Calculated properties

Within DFT (PBEsol), a lead substitutional on indium (Pb_In) (site 1 of 2) in monoclinic In2Ga2AlP5 [Cm] (1 in 6) (remark: doubtful) is found to have a total magnetic moment per cell of 0.257 μ_B and a max. atomic spin moment m_s of 0.035 μ_B. Within DFT-LDA, Sb substituting for Mo in MoWS4 [P-6m2] (1 in 4) (remark: doubtful) is found to have a total magnetic moment per cell of 0.002 μ_B and a max. atomic spin moment m_s of 0.000 μ_B.